Computed values

ωB97M-V//r²SCAN+rVV10 run on fluorinated m-ZrO2(-111), F areal density 18.0 × 10¹⁴ cm⁻², reaction Zr* + 4 F* + HI(g) → Zr vacancy + ZrF3I(g) + HF(g) at a top Zr atom (originally bonded to 6 F; already out on the surface, 6.4 Å from its lattice site), after surface restructuring, in a cell of 1.33 nm² (remark: r2SCAN+rVV10 missed its lab check on which materials etch; the surface has many rebuilt forms, and lower ones may exist; the surface is metastable, as it has a lower form) finished: overall ΔE per removed atom = 2.89 eV
DFT-HSE06 run on zircon-type HfSiO4, F dopant on an O site adjacent to an Al dopant on a Si site, most stable configuration of each charge state (remark: the supercell may bias an open shell's anisotropy; not checked against measurements) finished: change in charged-state formation energy at EF = VBM, q = +1, hydrostatic ΔV/V = -1.5% = 111 meV, change in charged-state formation energy at EF = VBM, q = +1, hydrostatic ΔV/V = +1.5% = -108 meV, change in defect formation energy at -2% biaxial strain in the (001) plane for charge state +1, with the Fermi level at the VBM = 99 meV, change in defect formation energy at +2% biaxial strain in the (001) plane for charge state +1, with the Fermi level at the VBM = -68 meV, formation energy at -1% strain under [100] uniaxial stress relative to the unstrained crystal, charge state +1, energetically most favourable orientation, Fermi level at the valence band maximum = 20 meV, formation energy at +1% strain under [100] uniaxial stress relative to the unstrained crystal, charge state +1, energetically most favourable orientation, Fermi level at the valence band maximum = -22 meV
ωB97M-V//ωB97X-D3(BJ) run on an intermediate of the gas-phase ligand exchange RhHCl2 + BH3 → RhH2Cl + BH2Cl, triplet, with both the old and the new bonds, off the path (remark: not checked against measurements) finished: H − H(separated reactants) at 298 K = -123.8 kJ mol⁻¹
DFT-PBEsol run on hydroxylated monoclinic HfO2(-111), with 2.3 terminal OH and 2.3 bridging OH per nm², band of the bend of OH bonded to two Hf (the lower in wavenumber of 2 such; 2 modes per cell) at the reacting site before the step O-H* + ZrCl4 → O-ZrCl3* + HCl, 1.3 nm² cell (remark: such values missed their lab check in r2SCAN+rVV10) finished: harmonic band position averaged over modes with intensities as weights = 1014 cm-1
PW6B95-D3(BJ)//ωB97X-D3(BJ) run on the gas-phase oxidative addition IrCl3 + SiH2Cl2 → Ir(SiH2Cl)Cl4 (remark: the same calculation in ωB97M-V missed its lab check on activation energies; strong spin-orbit coupling is left out) finished: activation enthalpy at 298 K relative to the separated reactants on the triplet surface = -14.8 kJ mol⁻¹
DFT-r2SCAN run on GaP in F-43m, Si on Ga's site at the Ga core of the 30° Shockley partial, Burgers vector 1/6⟨112⟩, line along ⟨110⟩, glide plane (111), core structure: glide set, with its core atoms paired along the line, one defect per 15.4 Å of line (remark: this method missed its lab check in Si; includes the potential of a charged line, which depends on the cell) finished: segregation energy to the dislocation with EF at VBM + 0.42 eV, sign chosen so that positive means attraction = 0.68 eV, segregation energy to the dislocation with EF at VBM + 1.47 eV, sign chosen so that positive means attraction = 0.68 eV
r²SCAN + T-matrix and Boltzmann transport run on wurtzite ZnO in P63mc, Br on O's site, charge +1, no free-carrier scattering, 1e20 defects/cm³ (remark: this method missed its lab check on dopants that give free carriers; the defect's scattering is probably a little low; the longest shear waves are probably too slow) finished: mean defect scattering rate of 0.5 THz phonons = 0.026 ns⁻¹, mean defect scattering rate of 1 THz phonons = 0.61 ns⁻¹
harmonic transition-state theory on RPBE//rev-vdW-DF2 run on reaction CoCp(CO)* → Co(CO)* + (Cp)* on Co/Si-terminated CoSi2(110) (remark: the path may rise further; only an estimate, as no saddle converged) finished: decadic logarithm of the forward rate coefficient in s⁻¹ at 200 °C = -3.4, decadic logarithm of the forward rate coefficient in s⁻¹ at 300 °C = -0.5, decadic logarithm of the forward rate coefficient in s⁻¹ at 400 °C = 1.6, log10 of the backward rate constant in site⁻¹ s⁻¹ at 300 °C and unit coverages = -4.4
transition-state theory on ωB97M-V//r²SCAN+rVV10 run on 2×1-reconstructed Ge(100) with each dimer atom terminated by one H, reaction Ge-H* + Hf(NEtMe)4 → Ge-NEtMe* + HfH(NEtMe)3 (ligand's swap with surface hydrogen), 1.28 nm² supercell (remark: not checked against measurements; crowded by its periodic images; the products lie above the transition state) finished: log10 of the rate constant in s⁻¹ from the adsorbed state at 100 °C = -2.4, log10 of the rate constant in s⁻¹ from the adsorbed state at 200 °C = 0.8, log10 of the rate constant in s⁻¹ from the adsorbed state at 300 °C = 2.8, log10 of the rate constant in s⁻¹ from the adsorbed state at 400 °C = 4.3
r²SCAN+rVV10//rev-vdW-DF2 run on the reaction Cu(dmap)2* → Cu(dmap)* + dmap* on Al-terminated θ-CuAl2(001) precovered with 21.9 Cu per nm², 1.83 nm² cell, dmap: 1-dimethylamino-2-propoxide (remark: the same calculation in rev-vdW-DF2 missed its lab check on clean surfaces' barriers; the surface itself rearranges; a bond is so stretched that an adsorbate may be little more than its pieces; the layer has a lower arrangement that the search missed; the saddle has no imaginary mode on a rigid slab; the layer rearranges into a lower form than its reference; the layer is metastable) finished: ETS − EIS, with the adsorbed reactant as initial state = 0.23 eV
DD-RSH-CAM run on ordered GeSe0.75S0.25 in P-1, Pd dopant on a Ge site, ordered alloy, Wyckoff position 2i with 1 S and 2 Se neighbors at an average distance of 2.53 Å (remark: may be too deep; less sure for a partly filled d or f shell) finished: E(-/0) - E_VBM = 0.47 eV, E_CBM - E(-/0) = 0.94 eV, E(2-/-) - E_VBM = 0.89 eV, E_CBM - E(2-/-) = 0.52 eV
DFT-r2SCAN run on wurtzite AlN, Tc dopant on an Al site, net magnetization 5 μB (q = -1), 4 μB (q = -2) (remark: such values missed their lab check) finished: energy released on relaxing charge state -1 from the equilibrium geometry of charge state -2 to its own = 0.87 eV, Huang–Rhys factor in charge state -1, starting from the geometry of charge state -2 = 30, effective mode energy in charge state -1, one-dimensional -1/-2 configuration coordinate = 24 meV, energy released on relaxing charge state -2 from the equilibrium geometry of charge state -1 to its own = 0.69 eV, Huang–Rhys factor in charge state -2, starting from the geometry of charge state -1 = 22, effective mode energy in charge state -2, one-dimensional -1/-2 configuration coordinate = 25 meV
rev-vdW-DF2 run on the reaction Co(Me-amd)2* → Co(CH3NC(CH3)NCH2)(Me-amd)* + H* on Co/Si-terminated CoSi(100) precovered with 10.2 H per nm², 1.56 nm² cell, Me-amd: N,N'-dimethylacetamidinate (remark: this method missed its lab check on clean surfaces' barriers; the barrier may be far too high, as the path may not begin at the reactant's lowest pose; any barrier to entering the layer is left out) finished: saddle-point energy with respect to the gaseous reactant = -1.37 eV
rev-vdW-DF2//r²SCAN+rVV10 run on fluorinated rutile SnO2(110), with 9.3 F per nm², reaction Sn(Me2amd)2* + F* + H(Me2amd)(g) → Sn(Me2amd)3* + HF(g) (Me2amd = N,N'-dimethylacetamidinate) at a top Sn atom (originally bonded to 5 O and 1 F), 1.29 nm² cell (remark: not checked against measurements; a state may be metastable; crowded by its periodic images; sensitive to the slab's thickness) finished: energy change on ligand uptake = 1.39 eV
transition-state theory with Eckart tunneling on CCSD(T)//ωB97X-D3(BJ) run on reaction of BBr3 with CH3CH(CH3)OH to form BBr2OCH(CH3)2 and HBr in the gas phase (remark: the same calculation in ωB97M-V missed its lab check on rates; its basis overbinds saddles with such heavy atoms, so the barrier is probably too low) finished: log10 k at 100 °C (high-pressure limit, k in cm³ molecule⁻¹ s⁻¹) = -15.9, log10 k at 200 °C (high-pressure limit, k in cm³ molecule⁻¹ s⁻¹) = -15.8, log10 k at 300 °C (high-pressure limit, k in cm³ molecule⁻¹ s⁻¹) = -15.7, log10 k at 400 °C (high-pressure limit, k in cm³ molecule⁻¹ s⁻¹) = -15.6
DFT-HSE06 run on 4H-SiC, Sc dopant on a Si site adjacent to a Ga dopant on a Si site, 4H polytype, charge -1, spin 1/2, on the hexagonal site of Si and the quasi-cubic site of Si, about Cs symmetry, nucleus: Si with 4 C at 1.87 to 1.89 Å, 4.51 Å from the atom with the most spin, mean of 2 alike finished: local spin population from Voronoi analysis = 0.008 electrons, atomic p spin population ρp (PAW sphere) = 0.004 electrons, integrated d spin density inside the atomic PAW sphere = 0.002 electrons
PBE0-D3(BJ)/SMD//B3LYP-D4 run on aqueous Si-H hydrolysis of the SiGe model cluster SiH(GeH3)(OH)-H by H2O, in neat water with 3 additional explicit waters, associative route (remark: this method missed its lab check) finished: ΔG of the reactant complex vs. separated reactants (25 °C) = 10.6 kJ mol⁻¹, ΔG‡(TS1) relative to separated reactants (Si–O formation + 2 H transfers, 25 °C) = 78.6 kJ mol⁻¹, free energy of the adduct intermediate relative to the isolated reactants at 25 °C = 78.2 kJ mol⁻¹, Gibbs energy change from the separated reactants to transition state 2 (Si–H bond scission accompanied by hydrogen transfer) at 25 °C = 93.8 kJ mol⁻¹, relative free energy of the product complex (PC) at 25 °C, with the sum of the isolated reactants set to zero = -63.9 kJ mol⁻¹
DD-RSH-CAM run on tetragonal BaTiO3, Y dopant on a Ti site (remark: the perfect host is probably unstable at 0 K; a charge may not be stable; the carriers may be the host's own; set by a bond between the host's own atoms, which hardly bind the guest; this method missed its lab check) finished: E(0/+) - E_VBM = 0.92 eV, E_CBM - E(0/+) = 3.40 eV
rev-vdW-DF2 run on SiH2I2 adsorbed on Ni/Si-terminated NiSi(111) precovered with 2.6 PF3 per nm², 1.16 nm² cell (remark: this method missed its lab check on clean surfaces; it may split as it lands) finished: surface binding energy of the adsorbate, Eb (negative if bound) = -0.46 eV
LAK ΔSCF on r²SCAN geometries run on In-Ga-O in the amorphous phase (In:Ga at. ratio 1:2), hydroxyl's O at interstitial H (charge +1) (remark: a learned potential made the glass; without the cell's charged background, about 0.2 eV higher per unit of positive charge; some sites aren't minima in HSE06; some sites include a lasting rearrangement of the glass) finished: O 1s core-level shift (CLS) from the mean O 1s binding energy of the defect-free film, averaged over the 4 sites with 1 In and 2 Ga nearest neighbours = 1.48 eV
DD-PBE0 on HSE06 geometries run on quartz-type GeO2, Si dopant on a Ge site adjacent to a Hf dopant on a Ge site, charge +1, spin 1/2, about C1 symmetry, nucleus: Ge with 4 O at 1.73 to 1.76 Å, 3.48 Å from the atom with the most spin (remark: HSE06, which gave the structure, may spread the hole too far; the isotropic part lacks core polarization) finished: isotropic ⁷³Ge hyperfine constant = 2.51 MHz, anisotropic ⁷³Ge hyperfine coupling constant b (A∥ = a + 2b) = -0.09 MHz
r²SCAN+rVV10 on r²SCAN geometries run on silicon (100) (clean p(2×2) buckled-dimer starting surface, added fluorine coverage 13.5 nm⁻²), one impact of a neutral 25 eV He atom, normal incidence, impact parameter 0.72 Å to F (1.0 Å above the top) and 1.81 Å to Si (0.2 Å below the top), slab at 0 K (remark: not checked against measurements; one trajectory, not a mean; too near zero to tell its sign) finished: net impact-induced energy change after slab relaxation, counting departed species at rest and taking the unimpacted slab plus free projectile as zero = 0.17 eV
HSE06 on r²SCAN geometries run on In-Zn-O in the amorphous phase (In:Zn at. ratio 1:5), O atom (bonded to 1 In and 3 Zn; 2.96 Å from the defect) at an O vacancy with one H 4.0 Å away (charge -1; as H on metal; the missing O was bonded to 4 Zn; the metals nearest to the vacant site are In at 1.9 Å, Zn at 2.0 Å, Zn at 2.0 Å, Zn at 2.0 Å and In at 3.2 Å) (remark: such values missed their lab check; a learned potential made the glass; it may ionize in a larger cell; metals trap two of the electrons, and in HSE06 such forms are almost never as stable as charge +1) finished: C_Q(¹⁷O) = 3.56 MHz
r²SCAN on r²SCAN+rVV10 geometries run on clean (111) surface of palladium, intact adsorbed MeOH, coverage = 0.95/nm2 finished: Φ (with adsorbate) = 4.62 eV
r²SCAN+rVV10 run on borophosphosilicate glass (BPSG) with 3 B and 2 P atoms per 14 Si atoms (Si28B6P4O75 cell), reaction B-O + H2S → B-SH + H-O of one molecule with one B-O bond, at the transition state for a representative 1.36 Å B–O bond, attacked B coordinated by 3 O, leaving O by 1 B and 1 Si at 137° to the bond (remark: the glass is a bond-switching model; the attacked bond doesn't fully break) finished: Bader atomic charge Q of the attacked boron centre = 2.33 e, partial charge (Bader) on the leaving O = -1.54 e, partial charge (Bader) on the molecule's S = -0.40 e, Bader charge q(H) of the transferred atom = 0.52 e
one-shot HSE06 on r²SCAN+rVV10 orbitals and geometries run on a free-standing (101) film of 6 cation layers cut from anatase (I41/amd) TiO2, 2×1 cell, bare, doped with 2 Sc for Ti and 1 O vacancy per 39 Å² cell, dopants in the second cation layer (remark: not checked against measurements) finished: solution energy (taking up bixbyite Sc2O3 and giving off rutile TiO2) = 0.922 eV per Sc
r²SCAN+rVV10 run on Zr2Al2O7 in non-crystalline form, one Ar atom (remark: not checked against measurements; a learned potential made the glass; in some cells a lower path may be missing, or one of the path's saddles is unconfirmed, so the barrier may be too low) finished: gas permeation barrier, taken as the maximum insertion energy along the easiest path through the glass with respect to the free gas (median of 5 supercells) = 5.54 eV, E_top − E_gas for permeation, ZPE included (highest point of the easiest path through the glass above the free-gas level, 5-cell median) = 5.58 eV, diffusion energy barrier ΔE_diff (top of the easiest pathway through the glass, with the lowest-energy site as zero), median value for 5 cells = 4.17 eV, E_diff incl. ZPE (top of easiest path through the glass vs. lowest site, median of 5 cells) = 4.17 eV
RPBE-D3//r²SCAN+rVV10 run on NH2 on fluorinated cubic bixbyite In2O3(111) at 10.1 F nm⁻², molecularly adsorbed at 0.56 per nm² (remark: not checked against measurements; a self-trapped state could be lower; the gap nearly closes, so it's sensitive to the cell and method; one of several forms of this termination; a bond of the surface opens) finished: adsorption energy, negative when adsorption is favourable = -1.40 eV
transition-state theory with Eckart tunneling on PW6B95-D3(BJ)//ωB97X-D3(BJ) run on the gas-phase protolysis Ta(CH3)2(NH2)Cl2 + NH3 → Ta(CH3)(NH2)2Cl2 + CH4 (remark: the same calculation in ωB97M-V missed its lab check on rates) finished: log10 k at 100 °C (high-pressure limit, k in cm³ molecule⁻¹ s⁻¹) = -21.9, log10 k at 200 °C (high-pressure limit, k in cm³ molecule⁻¹ s⁻¹) = -20.4, log10 k at 300 °C (high-pressure limit, k in cm³ molecule⁻¹ s⁻¹) = -19.2, log10 k at 400 °C (high-pressure limit, k in cm³ molecule⁻¹ s⁻¹) = -18.4
r²SCAN ΔSCF run on amorphous In-Ga oxide (In:Ga = 2:1), O atom (of those within 4 Å) whose 1s level changes most at an O vacancy holding one H (charge +1) (remark: not checked against measurements; a learned potential made the glass; some sites aren't minima in HSE06; some sites include a lasting rearrangement of the glass) finished: O 1s binding energy shift scatter (1σ, 24 sites) = 0.38 eV
rev-vdW-DF2 run on cyclo[C(CH2)CHCHCHCH] adsorbed on Rh(100) (remark: this method missed its lab check) finished: surface binding energy of the adsorbate, Eb (negative if bound) = -4.06 eV, formation energy relative to CH4(g) and H2(g) = 3.78 eV
r²SCAN+rVV10 run on bare GaAs(110), etch step (*As)2(*AsF)GaF → the surface without it + GaF(g) (GaF leaving; once the site has reacted with 1 F2), 1.35 nm² cell (remark: its k-points omit Γ, so the gap may be too wide) finished: slab valence band maximum (VBM) including surface states, relative to vacuum, before reaction = -5.97 eV, lowest unoccupied orbital energy of the initial slab on the absolute vacuum scale = -4.26 eV, position of the slab's highest occupied electronic level after the step and loss of any gaseous product (vacuum level set to zero) = -5.65 eV, lowest unoccupied energy level of the slab relative to vacuum after the reaction step and removal of any gaseous product = -4.28 eV